Simulation summary

| Compound | Space group | System | Theory | net spin moment [Bohr magnetons per atom] |
|---|---|---|---|---|
| MoCuAl2 | P4/mmm | - | PBEsol | 0.05 |
| NiSr | P63/mmc | fixed BaNi cell | PBEsol | 0.01 |